| Compound | Space group | Theory | Mean atomic volume [Å^3/atom] |
|---|---|---|---|
| Al2 Ca1 Ge2 Li2 | R-3m, no. 166 | DFT-r2SCAN | 18.4 |